Compound & Space group & Case & Functional & Surface energy per unit area [J m-2] \\
\hline
TiAgAl2 & P4mm & (110) surface, 6.3 Å film & PBEsol & 1.39 \\
CuSnSb & P3m1 & (112̄0) face, d_slab = 10.1 Å & r2SCAN & 0.60 \\